Simulation summary

cubic magnesium arsenide (Ia-3, #206) | r2SCAN meta-GGA | bulk over shear modulus 1.77 | longitudinal sound speed 5.52 km/s | transverse sound speed 3.14 km/s | mean sound speed 3.49 km/s | Debye temperature 362 K | minimum lattice thermal conductivity 0.80 W/(m K)
RbMn(CN)3 (P21/c) | r2SCAN meta-GGA | bulk over shear modulus 2.30 | longitudinal sound speed 3.99 km/s | transverse sound speed 2.09 km/s | mean sound speed 2.34 km/s | Debye temperature 272 K | minimum lattice thermal conductivity 0.70 W/(m K)
Ir4ScSr2Ge3 (P-4m2, #115) | r2SCAN meta-GGA (remark: metallic, and in good metals electrons carry most of the heat) | bulk over shear modulus 2.33 | longitudinal sound speed 4.39 km/s | transverse sound speed 2.29 km/s | mean sound speed 2.57 km/s | Debye temperature 285 K | minimum lattice thermal conductivity 0.69 W/(m K)
URu2Al10 (Cmcm) | r2SCAN meta-GGA (remark: metallic, and in good metals electrons carry most of the heat) | bulk over shear modulus 1.58 | longitudinal sound speed 6.35 km/s | transverse sound speed 3.72 km/s | mean sound speed 4.13 km/s | Debye temperature 487 K | minimum lattice thermal conductivity 1.2 W/(m K)
MoV4Se9S (R3m, #160) | r²SCAN+rVV10 (remark: metallic, and in good metals electrons carry most of the heat) | bulk over shear modulus 1.65 | longitudinal sound speed 3.78 km/s | transverse sound speed 2.19 km/s | mean sound speed 2.43 km/s | Debye temperature 265 K | minimum lattice thermal conductivity 0.61 W/(m K)
InAgCa4N2 (Amm2, #38) | r2SCAN meta-GGA (remark: metallic, and in good metals electrons carry most of the heat) | bulk over shear modulus 1.93 | longitudinal sound speed 4.55 km/s | transverse sound speed 2.52 km/s | mean sound speed 2.81 km/s | Debye temperature 302 K | minimum lattice thermal conductivity 0.69 W/(m K)
Cr2IrB2 (Pnnm) | r2SCAN meta-GGA (remark: metallic, and in good metals electrons carry most of the heat) | bulk over shear modulus 1.57 | longitudinal sound speed 6.37 km/s | transverse sound speed 3.74 km/s | mean sound speed 4.14 km/s | Debye temperature 569 K | minimum lattice thermal conductivity 1.6 W/(m K)
Sn2Al3PdY3 (P-62m, #189) | r2SCAN meta-GGA (remark: metallic, and in good metals electrons carry most of the heat) | bulk over shear modulus 1.72 | longitudinal sound speed 4.98 km/s | transverse sound speed 2.85 km/s | mean sound speed 3.17 km/s | Debye temperature 337 K | minimum lattice thermal conductivity 0.76 W/(m K)
Co4B3 (C2/c, #15) | r2SCAN meta-GGA (remark: metallic, and in good metals electrons carry most of the heat) | bulk over shear modulus 1.98 | longitudinal sound speed 7.52 km/s | transverse sound speed 4.13 km/s | mean sound speed 4.61 km/s | Debye temperature 679 K | minimum lattice thermal conductivity 2.2 W/(m K)
CoLaSiN (P4/nmm, #129) | r2SCAN meta-GGA (remark: metallic, and in good metals electrons carry most of the heat) | bulk over shear modulus 1.81 | longitudinal sound speed 6.42 km/s | transverse sound speed 3.62 km/s | mean sound speed 4.03 km/s | Debye temperature 485 K | minimum lattice thermal conductivity 1.2 W/(m K)
CaUMo4O16 (P2/c) | r2SCAN meta-GGA | bulk over shear modulus 2.20 | longitudinal sound speed 5.23 km/s | transverse sound speed 2.78 km/s | mean sound speed 3.11 km/s | Debye temperature 381 K | minimum lattice thermal conductivity 1.0 W/(m K)
YLaGe2 (Pmc21, #26) | r2SCAN meta-GGA (remark: metallic, and in good metals electrons carry most of the heat) | bulk over shear modulus 1.58 | longitudinal sound speed 4.74 km/s | transverse sound speed 2.78 km/s | mean sound speed 3.08 km/s | Debye temperature 314 K | minimum lattice thermal conductivity 0.67 W/(m K)